DFT results

When monoclinic As2Te3 is calculated with DFT-LDA (remark: doubtful: it includes the strain energy of another functional's geometry), the formation enthalpy is 0.01 eV atom⁻¹. Measurements on it find a formation enthalpy of -38 kJ/mol, or -0.0788 eV/atom. We ran r²SCAN+rVV10 on Ta2NbPtS8 (Pmm2) and found that its formation enthalpy is -0.99 eV atom⁻¹.